compound & symmetry & functional & softest optical mode frequency at q = 0 (negative if unstable) [1/cm] \\
\hline
In$_2$GeTe & I-42d, no. 122 & PET-OMat-S (machine-learned potential) & 40.58 \\